an antiparallel bilayer of CdCl2 on GaSe midway between AbbA BaC and AbbA CbA stacking, sites lettered from the bottom, anions in capitals, strained to a common lattice | optB86b-vdW (remark: not checked against measurements; sensitive to the choice of valence shells) | energy with respect to the AbbA BaC stacking configuration: 12.70 meV per unit cell | interlayer separation measured between the facing planes of atoms: 3.227 Å
antiparallel bilayer of CdI2-type ZnBr2 on GaSe midway between AbbA BaC and AbbA CbA stacking, atomic planes listed from the bottom, A/B/C for anions, layers strained to share one in-plane unit cell | r2SCAN+rVV10 (remark: not checked against measurements) | energy with respect to the AbbA BaC stacking configuration: 12.42 meV per unit cell | interlayer separation measured between the facing planes of atoms: 3.419 Å | electrostatic potential jump from the vacuum below to the vacuum above: 66.8 mV